Within DFT-r2SCAN, MgAl2TeSe3 in P1 is found to have a refractive indices for light polarised (at θ = 78° from z and φ = −94° from x) of 2.297, a refractive indices for light polarised (at θ = 78° from z and φ = −2° from x) of 2.299 and a refractive indices for light polarised (at θ = 17° from z and φ = 131° from x) of 2.338. Mg2Ge2As3P in C2 was studied in HSE06+SOC, where its undoped conductivity over relaxation time (best conducting, 900 K) equals 8.9e-05 ×10¹⁸ per Ω m s, its undoped conductivity over relaxation time (second, 900 K) equals 8.1e-05 ×10¹⁸ per Ω m s and its undoped conductivity over relaxation time (third, 900 K) equals 7.9e-05 ×10¹⁸ per Ω m s. Within DFT-r2SCAN, YAl7N8 in Cm is found to have a band edge's slope at 300 K (valence edge at a fixed lattice) of 0.44 meV/K, a band edge's zero point shift (valence edge at a fixed lattice) of 303 meV and a band edge's shift at 300 K (valence edge at a fixed lattice) of 381 meV. As measured, MoO3 (Pnma) has a highest zone-centre phonon of 996 cm⁻¹ (298 K, b_u Mo-O stretch, infrared). MoO3 in P63 was studied in DFT-r2SCAN (remark: without LO-TO splitting), where its highest zone-center phonon frequency equals 986 cm⁻¹. Cs2Pt3S4 in Fmmm (T = 600 K) was studied in r2SCAN+rVV10, where its cubic forces at classical thermal displacements percent of harmonic equals 28, its four phonon percent of heat carrying phonons scattering equals 21 and its tunnelling percent of conductivity equals 7. MgFeCrO4 in Imma (T = 300 K) was studied in r2SCAN+U, where its cubic forces at classical thermal displacements percent of harmonic equals 15, its four phonon percent of heat carrying phonons scattering equals 3 and its tunnelling percent of conductivity equals 1. Within r2SCAN+U, Ba3NiSn2O9 in P-3m1 is found to have a mean on site force constant (Ba) of 110 N/m, a mean on site force constant (Ni) of 231 N/m, a mean on site force constant (Sn) of 335 N/m and a mean on site force constant (O) of 128 N/m. RbCr5S8 in C2/m was studied in DFT-r2SCAN (remark: without LO-TO splitting), where its highest zone-center phonon frequency equals 376 cm⁻¹. Within HSE06+SOC, InF in P4/nmm is found to have a undoped Seebeck coefficient (a, 300 K) of -12 μV/K, a undoped Seebeck coefficient (a, 600 K) of -23 μV/K, a undoped Seebeck coefficient (a, 900 K) of -33 μV/K, a undoped Seebeck coefficient (c, 300 K) of 5 μV/K, a undoped Seebeck coefficient (c, 600 K) of 10 μV/K and a undoped Seebeck coefficient (c, 900 K) of 14 μV/K. Zn2PdO4 in P4122 was studied in DFT-r2SCAN (remark: without LO-TO splitting), where its highest zone-center phonon frequency equals 629 cm⁻¹. Within DFT-r2SCAN, CaCuGeO4·H2O in P21/c (T = 600 K) is found to have a frequency below which heat is carried in 100 nm grains (50%) of 71 cm-1 and a frequency below which heat is carried in 100 nm grains (90%) of 183 cm-1. N-type carriers in Na2PdSe2 in Cmc21 was studied in r2SCAN+SOC (remark: The undoped crystal's own electrons and holes change the coefficient by 10 μV/K or more up to 10¹⁹ per cm³ at 900 K, and the second set's often at heavier doping and lower temperature too. Those values hang on the gap, and on giving electrons and holes the same relaxation time. r2SCAN usually makes a gap too narrow. HSE06 gives these bands a gap of 1.54 eV), where its Seebeck coefficient at 600 K (doping 1e+18 per cm³) equals -657 μV/K, its Seebeck coefficient at 600 K (doping 1e+19 per cm³) equals -460 μV/K, its Seebeck coefficient at 600 K (doping 1e+20 per cm³) equals -264 μV/K and its Seebeck coefficient at 600 K (doping 1e+21 per cm³) equals -100 μV/K. Within r2SCAN and PBEsol+U, Cu2MnSiS4 in I-42m (remark: signs depend on the cell's orientation) is found to have a piezoelectric strain coefficient (d14) of -3.1 pC/N and a piezoelectric strain coefficient (d36) of -5.1 pC/N. Within DFT-r2SCAN, BaAg2SiSe3S in P1 is found to have a refractive indices for light polarised (at θ = 85° from z and φ = −134° from x) of 2.415, a refractive indices for light polarised (at θ = 49° from z and φ = 132° from x) of 2.544 and a refractive indices for light polarised (at θ = 42° from z and φ = −39° from x) of 2.620. β-CdP2 in P43212 was studied in DFT-r2SCAN, where its highest phonon frequency equals 468 cm-1, its highest longitudinal phonon frequency at gamma equals 468 cm-1, its mean phonon frequency equals 234 cm-1, its Debye temperature of the mean phonon frequency equals 449 K, its widest phonon gap equals 76 cm-1 and its zero point energy equals 43.5 meV/atom. Within r2SCAN+rVV10, Cs2Gd6N2Te7 in C2/m (at 300 K) is found to have a lattice thermal conductivity of 1.0 W/(m K), an isotopically pure lattice thermal conductivity of 1.0 W/(m K), a lattice thermal conductivity in 100 nm grains of 0.83 W/(m K), a lattice thermal diffusivity of 0.87 mm²/s, an isochoric heat capacity of 1.18 MJ/(m³ K) and a heat capacity weighted anharmonic linewidth percent of frequency of 2.1.